| Crystal | Symmetry | Theory | Result |
|---|---|---|---|
| GaTiTaO$_{6}$ | P4$_{2}$nm, no. 102 | r²SCAN | average Bader volume of Ga 7.0 Å³; average Bader volume of Ti 6.8 Å³; average Bader volume of Ta 8.9 Å³; average Bader volume of O 12.2 Å³ |
| RaSbO$_{2}$At | Cmcm, no. 63 | r²SCAN+rVV10 | average Bader volume of Ra 29.8 Å³; average Bader volume of Sb 22.2 Å³; average Bader volume of O 15.5 Å³; average Bader volume of At 50.0 Å³ |
| SrRh$_{2}$B$_{2}$ | Fddd, no. 70 | r²SCAN | average Bader volume of Sr 17.1 Å³; average Bader volume of Rh 18.7 Å³; average Bader volume of B 10.5 Å³ |
| MnPt$_{2}$Zn$_{8}$ | Immm, no. 71 | r²SCAN | average Bader volume of Mn 12.4 Å³; average Bader volume of Pt 21.0 Å³; average Bader volume of Zn 13.1 Å³ |